Calculated properties

With r2SCAN + T-matrix and Boltzmann transport, we obtain for Pt on C's site in 4H-SiC in P63mc (4H polytype, quasi-cubic (k) C site, charge +2, no free-carrier scattering, 1e20 defects/cm³, averaged over directions) (remark: this method missed its lab check on dopants that give free carriers; the defect's scattering is probably a little low) a phonon thermal conductivity degradation (T = 300 K) of 73 % and a Δ(1/κ) at 300 K of 6.3 m K/kW.